monoclinic Gd₂O₃ (space group C2/m, monoclinic) was studied in DFT-r2SCAN, where its largest spin moment on one atom equals 6.754 μB.

Within DFT (LDA), Co2Cu5 (space group R-3m) is found to have a net magnetic moment of 0.44 μB/atom.

The (001) surface of AgInSn3 (space group C2/m) (5.8 Å film) was studied in HISS (remark: doubtful), where its work function equals 4.35 eV.

Within PBEsol+DMFT, NbV₂Al (space group Fm3̄m, cubic) is found to have a largest lasting moment of a d shell in the paramagnet of 0.375 μB and a largest instantaneous moment of a d shell of 1.968 μB.

Within DFT-PBEsol, Mg4Zr2Ag3AuGa4 (space group Pm) is found to have a formation energy of -0.34 eV/atom.

Within DFT-PBEsol, the (010) surface of Pb2SnS3 (space group Imm2) (8.8 Å film) is found to have a calculated smallest direct gap of 0.331 eV.

CuZnGaSe₃ (space group Cm, monoclinic) was studied in DFT-r2SCAN, where its volume equals 22.2 Å³/atom.

Neutral antisite aluminum on the bismuth sublattice in AlBiO4 (space group Cmmm, No. 65) (24-atom supercell, referenced to the pure elements) was studied in BLYP (remark: doubtful: it includes the strain energy of another functional's geometry), where its formation energy equals -4.14 eV.

Within PET-OMat-S (machine-learned potential), SmCo₂B₂ (space group I4/mmm, tetragonal) is found to have a formation energy of -0.52 eV/atom.

Within DFT-r2SCAN, beta-CuB₄O₇ is found to have a largest spin moment on one atom of 0.734 μB.

Within DFT-PBEsol, LaUW₂B₈ (space group Amm2, orthorhombic) is found to have a formation energy of -0.48 eV/atom.

RhPoBr (space group C2/m, monoclinic) was studied in BEEF-vdW, where its hole mass (harmonic mean over directions) equals 1.050 m_e, its shear modulus (Hill average) equals 10.38 GPa, its Young's modulus (Hill average) equals 25.93 GPa and its Poisson's ratio (Hill average) equals 0.250.

Within DFT-HSE06, Ni(Pt) in Pt₆Ga₈Ge (space group R3̄, rhombohedral) (substituted fraction x = 1/12) is found to have a density of states within about 0.4 eV of the Fermi level of 0.189 states/eV per atom.

Y3Pt (space group Pnma) was studied in DFT-HSE06 (remark: doubtful: it includes the strain energy of another functional's geometry), where its formation energy equals -0.81 eV/atom.

Within PBEsol+DMFT, a (010) slab of Zr₂CrN₃ (space group Immm, orthorhombic) (4.5 Å thick layer) is found to have a largest lasting moment of a d shell in the paramagnet of 3.154 μB and a largest instantaneous moment of a d shell of 3.398 μB.

A (001) slab of CuZn₂P₂O₈ (space group P1̄, triclinic) (12.3 Å thick layer) was studied in DFT-r2SCAN, where its surface energy equals 0.39 J/m2.

Zr₂WTiTe₈ (space group C2/m, monoclinic) was studied in MS-B86bl (remark: doubtful: it includes the strain energy of another functional's geometry), where its formation energy equals -0.56 eV/atom.

As measured, Mg2SiO4 (forsterite, Pnma) has a band gap of 8.8 eV. Mg₂SiO₄ (space group Cmc2₁, orthorhombic) was studied in DD-r2SCANH, where its calculated widest gap near the Fermi level equals 8.727 eV and its calculated gap between filled and empty levels equals 8.727 eV.

Within DFT-PBEsol, Na₅GaGe₂ (space group P2₁/m, monoclinic) is found to have a formation energy of -0.12 eV/atom.

Within r2SCANh, a neutral Ga vacancy (site 3 of 5) in InGa5P4As2 (space group Cm) (36-atom cell) (remark: doubtful: the moment doesn't fit the electron count, so bands are partly filled on this k-mesh) is found to have a calculated widest gap near the Fermi level of 1.104 eV, a calculated gap between filled and empty levels of 0.000 eV, a net spin moment of the cell of 1.5 μB and a largest spin moment on one atom of 0.366 μB.

Within DFT (LDA), the (001) surface of SrGeN2 (space group P21/c) (13.1 Å film) (remark: doubtful: it includes the strain energy of another functional's geometry) is found to have a surface energy of 1.32 J/m2.

Within DFT-HSE06, a (001) slab of Pb₄S₃Se (space group Pmmn, orthorhombic) (16.8 Å thick layer) is found to have a mean distance to the nearest neighbour of 2.802 Å, a distance between the film's outermost nuclei of 14.92 Å and a shortest distance between two atoms of 2.756 Å.

Within SG4, a (010) slab of V₃Mo₂Ru (space group Cmmm, orthorhombic) (6.4 Å thick layer) is found to have a calculated band gap of 0.00 eV.

Within DFT-r2SCAN, InAlPSb (space group Cm) is found to have a mean distance from In to its 4 nearest neighbours of 2.688 Å.

Within rev-vdW-DF2, a (100) slab of La₂STe₂ (space group Cmc2₁, orthorhombic) (9.0 Å thick layer) is found to have an electron affinity of 3.46 eV.

Ta5Nb3Co8 (space group Cm) was studied in DFT-r2SCAN, where its volume equals 14.1 Å³/atom.

Neutral Oᵢ in Zr₅Cu₃ (space group P4/mmm, tetragonal) (32-atom supercell, Zr-rich conditions) was studied in optPBE-vdW (remark: doubtful: it includes the strain energy of another functional's geometry), where its formation energy equals -4.42 eV.

stannite-type CuMn₂InSe₄ was studied in r2SCAN0, where its calculated widest gap near the Fermi level equals 2.809 eV, its calculated gap between filled and empty levels equals 2.809 eV and its largest spin moment on one atom equals 4.536 μB.

A (100) slab of Ta₂Ni₃ (space group P4/nmm, tetragonal) (6.3 Å thick layer) was studied in HSEsol, where its density of states within about 0.2 eV of the Fermi level equals 0.592 states/eV per atom.

A neutral Sb-on-Mg antisite (site 1 of 3) in Ba2Mg4Sn3Sb (space group P-4m2) (40-atom cell) was studied in DFT-PBEsol (remark: doubtful), where its density of states within about 0.4 eV of the Fermi level equals 0.224 states/eV per atom.

Within r2SCAN+rVV10, Zn(Al) in NiAl₂O₄ spinel (substituted fraction x = 1/16) is found to have a spin polarisation near the Fermi level of -97.20 % and a net spin moment of the cell of 17 μB.

Within DFT-r2SCAN, Cr(Si) in ZnSiO₃ ilmenite (substituted fraction x = 1/8) is found to have a net spin moment of the cell of 2.001 μB and a largest spin moment on one atom of 2.153 μB.